At the RPBE level, a lone Pt adatom at a square-microfaceted A step on Pd(111) (remark: the adatom is metastable, as it's lower once it enters or rearranges the surface; the slab's magnetism may be an artefact) shows a relative energy of the lower-edge step site (terrace = 0) of -0.857 eV. At the DFT-PBEsol level, a single Zn adatom at a B step (with a triangular microfacet) of Al(111) shows a relative energy of the lower-edge step site (terrace = 0) of -0.676 eV. According to r2SCAN+rVV10, a lone In adatom at a square-microfaceted A step on Au(111) has a relative energy of the lower-edge step site (terrace = 0) of -0.561 eV.